Task: estimate the RS-DDH result for ScInAlN3 (P3m1) (+2% biaxial strain parallel to (0001), zero out-of-plane strain).
Answer: theoretical energy gap 2.69 eV

Task: estimate the DFT (r2SCAN) result for TiIrRhAl (I-4m2).
Answer: DOS near EF (about ±0.2 eV) 0.253 states/eV per atom and mean magnitude of the group velocity on the Fermi surface 6.501 10⁵ m/s

Experiment gives CoAl (Pm-3m) a formation enthalpy of -108 kJ/mol.
Task: estimate the DFT (LDA) result for cobalt monoaluminide (CoAl) (P4/mmm).
Answer: enthalpy of formation -0.69 eV atom⁻¹

Q: What does DFT-PBEsol give for cesium bisulfide (CsHS) (R3m)?
A: The highest phonon frequency at q = 0 for the cell used in the calculation is 2577 1/cm.

Q: What does AM05 give for Hf4AlPC2 (P-6m2)?
A: The enthalpy of formation is -0.93 eV atom⁻¹.

Q: What does DFT (LDA) give for In2GaAsSb2 (I-4m2)?
A: The lowest zone-center optical phonon frequency (negative if imaginary) is 44.41 1/cm.

Task: estimate the DFT (LDA) result for ZrHf2W (P4/mmm).
Answer: theoretical energy gap 0.00 eV

Q: What does TM give for Be4TeO3 (Amm2)?
A: The mean atomic volume is 10.3 Å^3/atom.